Computed values

formula & symmetry & case & method & remark & result \\
\hline
Ti₃N & Cmmm, orthorhombic & - & HSE06 & - & average volume per atom 14 Å³/atom \\
BaAg₂SiTe₃Se & Cm, monoclinic & - & BLYP & doubtful: it relaxed to a cell whose proportions differ from the given one's by over 8% & conduction-band effective mass 0.13 m₀ \\
MoN₂ & P6̄m2, hexagonal & +0.75% biaxial strain in the (0001) plane & LDA & - & E(ε) − E(0) 2.043 meV per atom; mean in-plane stress (negative in compression) 5.042 GPa \\
MgCdZnTe2Se & C2 & - & PBEsol+D3(BJ) & - & heat of formation -0.4 eV per atom \\
CsIrTe₂ & R3̄m, rhombohedral & +1.5% uniaxial strain along [0001] & AM05 & - & computed smallest direct gap 0.955 eV \\
In₃Al₃N₅Sb & Cm, monoclinic & - & PET-OMAD-S (machine-learned potential) & - & average volume per atom 15 Å³/atom \\
ordered Mg₀.₂₅Hg₀.₁₂₅Zn₀.₆₂₅Se & P3m1, trigonal & - & r2SCAN+rVV10 & - & heat of formation -0.9 eV per atom \\
TaPt & Cmcm, orthorhombic & - & SCAN & doubtful: it includes the strain energy of another functional's geometry & heat of formation -0.7 eV per atom \\
ordered InP₀.₅As₀.₂₅Sb₀.₂₅ & I4̄2m, tetragonal & - & PBEsol & - & heat of formation -0.1 eV per atom \\
Mg₃ScS₄ & Cmmm, orthorhombic & - & vdW-DF-C09 & - & density of states N(E) averaged over approximately E_F ± 0.2 eV 0.346 states/eV per atom \\
Ba₂SrInO & P4/mmm, tetragonal & - & MACE-MPA-0 (machine-learned potential) & - & average volume per atom 32 Å³/atom \\
KNa₂ZnH₅ & Immm, orthorhombic & - & r²SCAN & - & lattice parameter a 3.650 Å; length of lattice vector b 5.780 Å; lattice parameter c 10.98 Å; calculated density 2.229 g/cm3; average nearest-neighbor distance 2.072 Å; smallest first-neighbour distance of potassium 2.782 Å \\
ordered Cs₂AgTa₀.₅Nb₀.₅Se₄ & F222, orthorhombic & - & HSE06 & - & heat of formation -1.1 eV per atom \\
AgC₂SeSO₆F₆ & P1, triclinic & - & r²SCAN & - & density of states N(E) averaged over approximately E_F ± 0.4 eV 0.143 states/eV per atom \\
Ti₄CuZn & P4/mmm, tetragonal & - & r2SCAN+SOC & - & average volume per atom 16 Å³/atom \\
ZrRhPdAu & Pmmm & +0.8% uniaxial strain along [010] & r²SCAN & - & maximum first-shell Zr–neighbour separation r_max 2.927 Å; mean lateral strain ε_lat -0.271 % \\
Hg₂MnZnS₂Se₂ & Cm, monoclinic & - & optB88-vdW & not the ground state & net magnetization 0.6 μB/atom \\
NbMo & Pm3̄m, cubic & - & PBEsol & - & heat of formation -0.1 eV per atom \\
SrMnAs & P4/nmm, tetragonal & - & HSE06+D3(BJ) & not the ground state; doubtful: it relaxed to a cell whose proportions differ from the given one's by over 8% & net magnetization 1.3 μB/atom \\
ordered Cd₀.₂₅Mg₀.₇₅O & P4̄m2, tetragonal & - & r2SCAN-L & - & computed bandgap 2.0 eV \\
AuCuHgGeS₄ & I4̄, tetragonal & on the lattice of AuCuHgSiS4 & PET-OMAD-S (machine-learned potential) & - & lowest zone-center optical phonon frequency (negative if imaginary) -27.75 1/cm \\
MgLu₂HfO₆ & R3̄, rhombohedral & - & PBEsol & - & C33 126.2 GPa; C44 46.33 GPa; Poisson's ratio from the Hill-averaged bulk and shear moduli 0.247; isotropic aggregate V_P 4.925 km s⁻¹; isotropic aggregate V_S 2.856 km s⁻¹; Θ_D (elastic) 407.8 K \\
TaPt2S3Te2Se & Cm & - & HSE06+D3(BJ) & - & average volume per atom 20 Å³/atom \\
FeAl₃ & P4₂/mnm, tetragonal & on the lattice of FeIn3 & MACE-MPA-0 (machine-learned potential) & without LO-TO splitting & highest Γ-point phonon frequency 263 1/cm \\